Calculated properties

Within HSEsol, a (001) film of CsNaZnS2 (about 8 Å thick (on the ordered crystal's own axes)) is found to have an electron affinity (EA) of 1.99 eV.
Within AM05, a substitutional barium impurity at the rubidium site in orthorhombic Rb2PdSe2 in Immm (1 in 16) (remark: doubtful: it includes the strain energy of another functional's geometry) is found to have a substitution energy of -1.14 eV.